With DFT (r2SCAN), we obtain for Al3ScO6 in Pbcn, orthorhombic a modulus of elasticity in shear of 63 GPa and a Young's modulus E of 168 GPa.
With r²SCAN+rVV10, we obtain for Ti2CoBiSr2O9 in P-3m1, trigonal a modulus of elasticity in shear of 102 GPa and a Young's modulus E of 263 GPa.